First-principles data

Compound & Space group & Case & Functional & Remark & Result \\
\hline
antipolar orthorhombic (Pbca) HfO2 with Y on 3.12% of the cation sites, Sc on 3.12% of the cation sites and compensating vacancies on 1.56% of the O sites & - & stress-free, one quasi-random Hf30YScO63 cell & HSE06 on r2SCAN+rVV10 geometries & not checked against measurements & calculated E_gap (counting any defect levels) 5.15 eV \\
Nb2N & P-31m & H trapped at a vacancy of N, the lowest of the inequivalent N sites, H next to 6 Nb, including the vacancy's formation, H taken from H2 gas, removed N referred to the pure element & r2SCAN meta-GGA & not checked against measurements & solution energy without ZPE correction 3.01 eV; solution energy E_sol including zero-point energy 3.03 eV \\
BF3 on Si(100)-(2×1) with each dimer atom capped by a single F & - & non-dissociative adsorption, θ = 0.85 nm⁻² & r2SCAN+rVV10 & not checked against measurements & adsorption energy E_ads (negative = exothermic) -0.43 eV \\
O interstitial in an amorphous In-Zn mixed oxide (In:Zn = 1:2 by moles of metal) & - & at a site where it rests at charge 0 as a peroxide ion, with O bonded to Zn at 1.95 Å, Zn at 2.30 Å, In at 2.31 Å, and O bonded to Zn at 1.93 Å, Zn at 2.11 Å, Zn at 2.41 Å, Fermi level at the conduction band minimum, against ½O2 & HSE06 hybrid DFT & a learned potential made the glass; not checked against measurements, and a related check on crystals missed; one site in one model & formation energy of the defect in the 0 charge state 0.49 eV; formation energy of the defect in the -2 charge state -0.61 eV \\
B-doped ZnO (P63mc, 6.25% of Zn sites substituted, 2.6×10²¹ cm⁻³) & - & neutral dopants in a periodic supercell, undoped r2SCAN lattice parameters, without SOC & HSE06 on r2SCAN geometries & not checked against measurements & dopant-induced VB edge shift (host-core reference) -0.064 eV; valence-band-edge spectral weight after doping 72 %; projection of the VBM state onto B 0.0 %; ΔEC on doping (host-core aligned) -0.488 eV; spectral weight retained by the conduction band edge 89 %; CBM weight on B 2.9 % \\
reaction EtCpH* → (EtCp)* + H* on Si-terminated CoSi2(111) & - & EtCpH: 1-ethylcyclopentadiene & harmonic transition-state theory on r2SCAN+rVV10//rev-vdW-DF2 & the same calculation in rev-vdW-DF2 missed its lab check on barriers & log10(kf/s⁻¹) at 200 °C 6.4; log10(kf/s⁻¹) at 300 °C 7.9; log10(kf/s⁻¹) at 400 °C 9.0; log10 of the reverse reaction rate per site in s⁻¹ at unit coverages and 300 °C 4.9; log10 of the probability of reaction per surface impingement from the gas at 300 °C 0.0 \\
cerium-doped tetragonal-phase ZrO2 (P42/nmc), doping level 6.25% of cation sites & - & epitaxially strained to the (001) plane of the polar phase at +2% biaxial strain, in its own lowest-energy orientation, single Zr30Ce2O64 SQS & r2SCAN+rVV10 & not checked against measurements; the tetragonal cell is distorted, and is tetragonal only on average & mean high-frequency relative permittivity 4.95 \\
Cu (111), bare & - & reaction HfCp(NMe2)3 → C11H22HfN3* + H* (by C-H scission; HfCp(NMe2)3 = (cyclopentadienyl)tris(dimethylamido)hafnium) at a full inhibitor layer of diethyl sulfide (bound by Et2S → C4H9S* + ½ H2; 2.7 per nm²), less one molecule per cell,, 1.48 nm² periodic slab, gas held at 10 Pa & transition-state theory on optB88-vdW//r2SCAN+rVV10 & not checked against measurements; an unconfirmed saddle; assumes that the H is carried off; with estimated vibrations & log10 of the net rate per site in s⁻¹ at 150 °C, for this reaction in the absence of competing ones 1.2; log10 of the net rate per site in s⁻¹ at 250 °C, for this reaction in the absence of competing ones 0.4; log10 of the net rate per site in s⁻¹ at 350 °C, for this reaction in the absence of competing ones -0.1 \\